First-principles data

Within PBE+D3(BJ), Zn₂SnGeO₆ in R3, rhombohedral (remark: doubtful: it includes the strain energy of another functional's geometry) is found to have an alloy formation enthalpy from the R3̄ parent compounds ZnGeO₃ and ZnSnO₃ of 10.49 meV atom⁻¹.